Crystal; Space group; System; Method; Remark; Result
AgSc2In; P4/mmm; -; HSE12; -; DOS within ~0.2 eV of EF 0.429 states/eV per atom
Cs2InGaH4; Amm2; -; PET-OMAD-S+D3(BJ) (machine-learned potential); without LO-TO splitting; highest optical phonon frequency at Γ 1588 1/cm
In3AlSbN3; Pmm2; -; HSE12+SOC; -; computed energy gap 0.00 eV
trigonal YAgSe2; P-3m1; -; mTASK; -; computed Eg^dir 2.351 eV
trigonal In2AgSn2; P-3m1; -; PBEsol; -; ρλ along the c-axis 9.508 10⁻¹⁶ Ω m²
cubic NiPt3Si8; Pm-3m; -; vdW-DF2; -; volume 17.3 Å³ per atom
tetragonal Cs2ThBr5I; I4mm; +1.6% uniaxial strain along [100]; HSE06; -; volume 44.4 Å³ per atom
cubic MnPd2Pb; Fm-3m; +2.4% biaxial strain in the (001) plane; AM05; doubtful; strain energy 2.712 meV per atom